Tl4Y3NpSe8 (R-3m) by r²SCAN+rVV10 => mean Bader basin volume (Tl) 30.7 Å³, mean Bader basin volume (Y) 15.4 Å³, mean Bader basin volume (Np) 21.9 Å³, mean Bader basin volume (Se) 34.0 Å³
Ca2AgIrO6 (P1) by r²SCAN => nearest neighbours (Ir–O) 1.89 Å, nearest neighbours (Ag–O) 2.13 Å, nearest neighbours (Ca–O) 2.24 Å
MgZrTi2 (P4mm) by r²SCAN => electrons per atom (filled shells, Zr 4d) 3.4, band centre from the Fermi level (filled shells, Zr 4d) -1.30 eV, electrons per atom (filled shells, Ti 3d) 2.9, band centre from the Fermi level (filled shells, Ti 3d) -1.15 eV
Mg4AgGa3 (Pmma) by r²SCAN => electrons per atom (filled shells, Ag 4d) 9.8, band centre from the Fermi level (filled shells, Ag 4d) -5.51 eV, electrons per atom (filled shells, Ga 4s) 1.6, band centre from the Fermi level (filled shells, Ga 4s) -6.10 eV, electrons per atom (filled shells, Ga 4p) 3.0, band centre from the Fermi level (filled shells, Ga 4p) -2.98 eV
Rb2GeCl6 (Fm-3m) by r²SCAN+rVV10 => theoretical least direct gap 2.33 eV
HfTaNiSi2 (C2/m) by r²SCAN => interband ε2 (0.5 eV) 56, interband ε2 (0.75 eV) 30, interband ε2 (1 eV) 23, interband ε2 (1.25 eV) 24, interband ε2 (1.5 eV) 24, interband ε2 (2 eV) 20
CeY3Ru3 (R3m) by r²SCAN => interband ε2 (3 eV) 19, interband ε2 (5 eV) 7.8
Sr3In2Sn4 (C2/m) by r²SCAN => field gradient Vzz (In) 8.36 ×10²¹ V/m², field gradient's asymmetry (In) 0.67, quadrupole coupling size (In) 156 MHz, highest NQR line (In) 25.0 MHz
Y5NiCu4 (P4/mmm) by r²SCAN => permittivity at 633 nm (ε1) -3.0, permittivity at 633 nm (ε2) 6.7
Ba4PdTi2O10 (Cmce) by r²SCAN => field gradient Vzz (Ti) 0.65 ×10²¹ V/m², field gradient's asymmetry (Ti) 0.77, quadrupole coupling size (Ti) 3.88 MHz, highest NQR line (Ti) 0.779 MHz
BiSc2RuO8 (Cmmm), Mössbauer hyperfine parameters of 99Ru by r²SCAN => isomer shift against Ru metal (Ru) 0.13 mm/s, quadrupole coupling (Ru) -1.34 mm/s, field gradient Vzz (Ru) -17.3 ×10²¹ V/m², field gradient's asymmetry (Ru) 0.23
LaLuCu2O2S2 (P4mm) by r²SCAN => r2SCAN gap without the coupling 1.70 eV